| Formula | Symmetry | Method | Result |
|---|---|---|---|
| AlGa5Te6 | Cm | r2SCAN+D3(BJ) | conduction-band effective mass 0.25 m_0 |
| AuIn | P6_3/mmc, hexagonal | DFT-PBEsol | mean atomic volume 21.9 Å³/atom |